PBE gives α-AlPO₄ an electron effective mass of 0.51 electron masses. PBE predicts that Ag3Cl2Br (Immm) has an electron effective mass of 0.24 electron masses. As measured, SiO2 (amorphous) has an electron mass of 0.5 m_e (film, tunnelling effective mass, thermally grown thin oxide, Fowler-Nordheim tunnelling). GLLB-SC gives SiO2 (C2) (-3% uniaxial strain along [010]) an electron effective mass of 0.64 electron masses. PBEsol+D3 gives B2 CsBr an electron effective mass of 0.30 electron masses. PBEsol gives a freestanding sheet of SbNbC₂ an electron effective mass of 0.27 electron masses. PBE predicts that RbO₄Cl (F4̄3m, #216) (+2.4% biaxial strain in the (001) plane, other dimensions held) has an electron effective mass of 0.60 electron masses. r2SCAN gives Al₃PAsSb (P3m1, #156) (at 8 GPa) an electron effective mass of 0.32 electron masses. PBE gives ordered Mg₀.₅Cd₀.₅SnO₃ (R3, #146) (at 8 GPa) an electron effective mass of 0.24 electron masses. PBEsol gives NaHgAs₃O₆ (R3, #146) (remark: doubtful) an electron effective mass of 1.09 electron masses. LDA predicts that Mo3WS8 (Imm2) (+1% uniaxial strain along [100]) (remark: doubtful) has an electron effective mass of 0.56 electron masses. PBE gives Sr₂ZrSnO₆ (I4/m, #87) an electron effective mass of 0.50 electron masses. PBE gives ordered Sn₀.₂₅Ge₀.₂₅Si₀.₅O₂ (Pm, #6) an electron effective mass of 0.31 electron masses.